{"formula": "InB4N5", "sg": "Imm2", "case": "pressure: 1.5 GPa", "xc": "DSH", "computed energy band gap [eV]": 3.77}
{"formula": "CaNi4AsP2", "sg": "P4/mmm", "xc": "HSE06", "computed energy band gap [eV]": 0.00}
{"formula": "rocksalt gallium nitride", "observed": "GaN (2H, P63mc): band gap = 3.44 eV (direct)", "xc": "HSE06", "computed energy band gap [eV]": 1.87}
{"formula": "KYSTe", "sg": "R3m", "xc": "HSE06", "computed energy band gap [eV]": 2.04}